Compound, Symmetry, Theory, Electron effective mass [m_0]
CaB2C2, I4/mcm, "r²SCAN, without spin-orbit coupling, over all directions", 0.60
Na3Mg2SbS6, C2/m, r2SCAN meta-GGA, 1.08